Simulation summary

Q: What does DFT (r2SCAN) give for an In atom (with a share of the trapped electrons; neighbours O at 2.12, 2.14 and 2.19 Å; nearest metal Zn at 2.57 Å; 3.12 Å from the defect) at interstitial H (charge -1; as a hydroxyl; nearest metals Zn at 2.6 Å, In at 2.7 Å, Ga at 2.7 Å, Zn at 2.8 Å and Ga at 2.9 Å) in amorphous InGaZnO4 of low density (4.75 g/cm³) (remark: a learned potential made the glass; metals trap two of the electrons, and in HSE06 such forms are almost never as stable as charge +1; includes a lasting rearrangement of the glass)?
A: The s-electron gain inside the atomic sphere vs. the same atom with no defect is 0.21.